DFT results

Calculations on CuAu-ordered InGaSb₂ in P4̄m2 with r2SCAN+D4 yield a mixing energy relative to InSb and GaSb in the F4̄3m structure of 19.65 meV/atom. With r²SCAN, we obtain for Ga1 In3 Sb4 in P4̄3m (remark: doubtful: it includes the strain energy of another functional's geometry) a mixing energy relative to InSb and GaSb in the F4̄3m structure of 12.28 meV/atom.